[PET-OMAD-S (machine-learned potential)] orthorhombic SnPbZrTiO₆ (Imm2, #44), +2.4% (001) biaxial strain, out-of-plane dimension fixed: energy relative to the unstrained cell = 13.99 meV/atom, mean in-plane stress, positive in tension = 6.612 GPa
[SevenNet-l3i5 (machine-learned potential)] chalcopyrite copper indium ditelluride, biaxially strained by +0.75% in the (100) plane: energy relative to the unstrained cell = 0.506 meV/atom, mean in-plane stress, positive in tension = 0.344 GPa
[GGA-PBE] monoclinic Ca₃Al₂N₄ (C2/c, #15), uniaxial strain ε = +2% along [001]: energy relative to the unstrained cell = 2.165 meV/atom, uniaxial stress, positive in tension = 2.639 GPa
[PBE+U] orthorhombic SnGeTi₂O₈ (Pmmm, #47), +1.6% uniaxial deformation along [001], cell otherwise fixed (remark: doubtful: it includes the strain energy of another functional's geometry): energy relative to the unstrained cell = -7.477 meV/atom
[rigid-ion Morse (force field)] monoclinic MgZn₄O₅ (C2/m, #12), biaxially strained by -1% in the (001) plane: energy relative to the unstrained cell = 2.178 meV/atom, mean in-plane stress, positive in tension = -3.884 GPa
[GGA-PBE] PtSi4 (P4/nbm), -3% uniaxial strain along [100]: energy relative to the unstrained cell = 5.426 meV/atom, uniaxial stress, positive in tension = -3.246 GPa
[SevenNet-0 (machine-learned potential)] tetragonal LaYAl₂O₆ (I4̄2m, #121), biaxially strained by -0.5% in the (001) plane: energy relative to the unstrained cell = 0.502 meV/atom, mean in-plane stress, positive in tension = -1.510 GPa
[r²SCAN] GeSb₂STe₃, two-dimensional (2D) nanosheet, +3% in-plane uniaxial strain perpendicular to the shortest lattice vector, other dimensions fixed: energy relative to the unstrained cell = 4.085 meV/atom, uniaxial stress, positive in tension = 2.034 N/m